Computed values

Formula	Case	Functional	r(W–Al) for the extra bond linking the two reactants [angstrom]	W-Al MBO (additional reactant–reactant bond)	Hirshfeld fragment charge (first reactant) [e]
intermediate in the gas-phase ligand metathesis WOF$_{4}$ + AlH(CH$_{3}$)$_{2}$ → WH(O)F$_{3}$ + Al(CH$_{3}$)$_{2}$F	singlet, with both the old and the new bonds	ωB97X-V	3.06	0.12	-0.12